Computed values

* monoclinic zirconia (space group P21/c), Ta atom occupying a Zr lattice site (Ta(Zr)), charge +1, atom: Zr with 7 O at 2.05 to 2.25 Å, 3.9 Å from the defect: r2SCAN meta-GGA ground-state Bader charge of Zr 2.67 e, defect-induced change in the Bader charge on zirconium 0.01 e